Simulation summary

Calculations on Fe on Ga's site in ZnInGaO4 [R3m] (ordered model, charge +1, 4 unpaired electrons) with DFT-HSE06 yield an on-site force constant of Fe along the softest direction of 22.7 eV/Å², a middle eigenvalue of the on-site force-constant matrix of Fe of 22.7 eV/Å² and an on-site IFC of Fe (stiffest axis) of 25.7 eV/Å².
With DFT-HSE06, we obtain for substrate-free 1L-GaSe with one adsorbed H atom (remark: the same atoms are lower as another defect; such values missed their lab check) a charge-state transition level (−1/+1) referenced to the VBM of 1.80 eV, a charge-state transition level (−1/+1) under the CBM of 1.04 eV and a CTL (+1/-1) w.r.t. vacuum of -4.51 eV.
With rev-vdW-DF2, we obtain for cleavage of chlorine from surface-bound SiCl3N(CH3)2, with SiCl2N(CH3)2 and Cl both staying adsorbed, on NiSi2(111) terminated by silicon a Si-Cl bond length in the transition state (breaking bond) of 2.09 Å, an imaginary frequency of the transition state (magnitude, rigid slab) of 98 cm⁻¹, a net Bader charge of the adsorbate at the transition state of -0.34 e and a zero-point energy contribution to the forward activation barrier of -0.01 eV.
Calculations on the Σ9 (114)[1-10] symmetric tilt grain boundary in diamond-cubic C with DFT-r2SCAN (remark: a lower structure may exist) yield a shortest C-C distance of 1.49 Å.
Calculations on the reaction [C4H9S]* + HfCl4 → Cl* + [C4H9S]HfCl3 at a full inhibitor layer of butanethiol (bound by BuSH → C4H9S* + ½ H2; 6.1 per nm²) on pristine Co(0001) (1.47 nm² cell) with r²SCAN+rVV10 (remark: not checked against measurements; a higher saddle may lie on the way; an inhibitor lifts off the surface, over an unknown barrier; an unconfirmed saddle) yield an ETS − E(separated reactants) of 1.45 eV and an activation barrier relative to the adsorbed state of 1.75 eV.
With r²SCAN-D4//PBE0-D3(BJ), we obtain for the gas-phase reaction Fe(CO)4(N2) → Fe(CO)4 + N2 (remark: this method missed its lab check; a ground state's spin is unsure) a bond dissociation energy at 298 K (as an enthalpy) of 72.4 kJ mol⁻¹.
With r²SCAN-D4//PBE0-D3(BJ), we obtain for the gas-phase reaction Si(iPr)(OMe)3 → SiH(OMe)3 + propene (remark: not checked against measurements) a reaction enthalpy at 298 K of 124.1 kJ mol⁻¹.
With ωB97M-V//PBE0-D3(BJ), we obtain for gaseous CoCl2(tmeda) (tmeda: tetramethylethylenediamine) a ground-state spin multiplicity of 4.
Calculations on an In atom (neighbours O at 2.10, 2.11, 2.20 and 2.22 Å; H at 1.80 Å; nearest metal In at 3.28 Å; 1.8 Å from the defect) at an O vacancy holding one H (charge +1; as H on metal; the missing O was bonded to 3 In and 1 Zn; nearest metals In at 1.9 Å, In at 2.5 Å, Zn at 2.6 Å, In at 2.7 Å and In at 3.3 Å) in amorphous In-Ga-Zn oxide (In:Ga:Zn = 2:1:1) with r²SCAN ΔSCF (remark: not checked against measurements; a learned potential made the glass; includes a lasting rearrangement of the glass; without the cell's charged background, about 0.2 eV higher per unit of positive charge) yield a core-electron binding energy shift ΔCEBE of In 3d from the In mean in the defect-free film of -0.11 eV.
With RPBE//rev-vdW-DF2, we obtain for CH3CHCHC(CH3)O(ads) → CH3CCHC(CH3)O(ads) + H(ads) on the Mo(110) surface (remark: not checked against measurements) a reaction energy at infinite separation of the adsorbed species of -0.73 eV.
With ωB97M-V//ωB97X-D3(BJ), we obtain for the gas-phase dissociation NbFCl⁻ → NbF + Cl⁻ (remark: not checked against measurements; a ground state's spin is unsure) a dissociation energy at 0 K of 2.77 eV.
Calculations on the gas-phase dissociation Si(nBu)F2 → Si(nBu)F + F with PBE0-D3(BJ)//ωB97X-D3(BJ) (remark: not checked against measurements) yield an energy required to break the bond at T = 0 K of 5.22 eV.
Calculations on Ni_Zn in sphalerite ZnSe with r²SCAN with HSE06 band edges (remark: this method missed its lab check on levels) yield a zero-phonon line for hole capture in charge state -1 of 1.84 eV, a reorganization energy for hole capture by the q = -1 defect of 0.20 eV, an average phonon energy for hole capture in charge state -1 of 21 meV, a lower limit on the Huang–Rhys factor for hole capture by a center of charge -1 of 9.2, a classical barrier for nonradiative hole capture in charge state -1 of 3.42 eV and a PL band width W(300 K) for hole capture by the -1 state of 0.24 eV.
Calculations on the aqueous conversion of [Si(C6H6O7)(OH)3]⁻ (trigonal bipyramidal, singlet, ligand bound by 1 alcohol O and 1 carboxyl O, protonated at carboxyl O ×2) to [Si(C6H5O7)(OH)2]⁻ (tetrahedral, singlet, ligand bound by 1 alcohol O and 1 carboxyl O, protonated at carboxyl O) (balanced by liquid water; ligand, in any protonation state: citrate) with r²SCAN-D4/SMD//B3LYP-D4 with no outer waters (remark: not checked against measurements) yield a standard Gibbs energy difference (products − reactants) at 25 °C of 1.3 kJ mol⁻¹.
With transition-state theory on RPBE//r²SCAN+rVV10, we obtain for the etch step (*Si)SiH3 + *Si-H → *Si-*Si + SiH4(g), where the two that stay were already bonded before the step (SiH4 leaving, with a neighbour's H; once the site has reacted with 2 H2) on Si(100)-(2×1):H with one H on each dimer atom (1.18 nm² cell) (remark: r2SCAN+rVV10 missed its lab check on barriers; a lower path may exist) a log10 of the rate coefficient for barrier crossing in s⁻¹ at 25 °C of -15.3, a log10 of the rate coefficient for barrier crossing in s⁻¹ at 250 °C of -3.0 and a log10 of the rate coefficient for barrier crossing in s⁻¹ at 600 °C of 3.6.
With transition-state theory on ωB97M-V//r²SCAN+rVV10, we obtain for the reaction Ru(CO)3(tmm·H)* + H2 → RuH(CO)3* + tmm·H2 on amorphous Al2O3 with 7.2 OH per nm², carrying the product of O-H* + Ru(tmm)(CO)3 → O-Ru(CO)3(tmm·H)* (1.11 nm² cell, gas at 10 Pa) (remark: not checked against measurements; one patch of a glass that a learned potential made; the precursor's own reaction is doubtful; the slab has a lower form) a log10 of the site-normalised net rate (s⁻¹) at 150 °C, parallel reactions not considered of -15.0, a log10 of the site-normalised net rate (s⁻¹) at 250 °C, parallel reactions not considered of -11.5, a log10 of the site-normalised net rate (s⁻¹) at 350 °C, parallel reactions not considered of -9.1 and a log10 of the site-normalised net rate (s⁻¹) at 450 °C, parallel reactions not considered of -7.4.